Q: What does r2SCAN+rVV10 with HSE06 band edges give for S vacancy in Sb8Se3S9 [P-1] (site 2i at 0.48 0.81 0.21, in the growth that favours it most) (remark: further charges may be stable)?
A: The formation energy with Fermi level at valence band top (charge +2) is -0.88 eV, the formation energy with Fermi level at valence band top (charge +1) is 0.23 eV and the formation energy with Fermi level at valence band top (charge 0) is 1.09 eV.